| Crystal | Space group | Case | Method | Remark | Result |
|---|---|---|---|---|---|
| Ru3IrNi2Al6 | P4mm | neutral Al-on-Ni antisite (site 2 of 2), 24-atom cell | DFT (PBE) | - | DOS within ~0.4 eV of EF 0.353 states/eV per atom |
| A15 Nb₃Sn | - | point defect Cd_Sn, 1 out of 8 | DFT (PBEsol) | doubtful | DOS within ~0.4 eV of EF 1.120 states/eV per atom |
| Si₇C | P4̄3m | - | GFN1-xTB (tight binding) | - | DOS within ~0.4 eV of EF 0.214 states/eV per atom; highest zone-center phonon frequency of the computed cell 465.8 1/cm; ΔH_mix from the Fd3̄m end members C and Si 172.6 meV/atom |
| TiNbO4 | Pc | - | optB88-vdW | - | DOS within ~0.4 eV of EF 0.514 states/eV per atom |
| ZrSSe | P63mc | Sb substituting for S, 1 in 8 | DFT-LDA | doubtful | DOS within ~0.4 eV of EF 0.457 states/eV per atom |
| HfZrMo4 | F-43m | - | DFT (PBE) | - | DOS within ~0.4 eV of EF 0.626 states/eV per atom |
| TiMo | Cmmm | neutral point defect Va_Ti, 32-atom supercell | r2SCAN meta-GGA | - | DOS within ~0.4 eV of EF 0.973 states/eV per atom |
| W₂CoAl₅ | P4/mmm | - | DFT-LDA | - | DOS within ~0.4 eV of EF 0.529 states/eV per atom; spin polarization ratio near the Fermi energy -36.09 %; maximum spin magnetic moment on a single atom 1.152 μB |
| Ta₃W₂Cr₃N₄ | P4mm | point defect C_N (next to 5 Ta and 1 W), doped with 25% carbon | DFT-LDA | - | DOS within ~0.4 eV of EF 0.410 states/eV per atom |
| HfTiV₂O₈ | Cmm2 | neutral point defect Va_V (site 1 of 2), 24-atom supercell | r2SCAN meta-GGA | - | DOS within ~0.4 eV of EF 0.240 states/eV per atom; spin polarization ratio near the Fermi energy -45.43 %; total spin magnetic moment of the cell 0.963 μB; maximum spin magnetic moment on a single atom 0.170 μB |
| NbMoCN | P3m1 | point defect W_Nb, 1 out of 9 | r2SCAN meta-GGA | - | DOS within ~0.4 eV of EF 0.291 states/eV per atom |
| ZrTaC₂ | P4/mmm | - | DFT (PBEsol) | doubtful | DOS within ~0.4 eV of EF 0.285 states/eV per atom; energy relative to the composition-weighted average of ZrC and TaC in their Fm3̄m forms -5.377 meV/atom |
| Nb₂CAs MAX phase | - | point defect N_C, 1 out of 8 | DFT (PBEsol) | - | DOS within ~0.4 eV of EF 0.368 states/eV per atom |
| Nb₂VN₃ | P6̄m2 | point defect Ta_Nb (site 1 of 2), doped with 25% tantalum | r2SCAN meta-GGA | - | DOS within ~0.4 eV of EF 0.161 states/eV per atom |
| Ta₂Nb₂CN₂ | F222 | - | DFT (PBE) | - | DOS within ~0.4 eV of EF 0.437 states/eV per atom |
| W₄MoC₅ | Cm | neutral point defect Va_C (site 5 of 5), 30-atom supercell | DFT (PBEsol) | - | DOS within ~0.4 eV of EF 0.253 states/eV per atom |